- MgNb2Si2 in P4/mbm, keeping the MgMo2Si2 lattice: r2SCAN phonon-limited in-plane resistivity ρab at 300 K 46.29 μΩ-cm, ρc (phonon-limited, 300 K) 14.42 μΩ-cm, electron-phonon interaction constant lambda 0.412, electron mean free path at 300 K 6.250 nm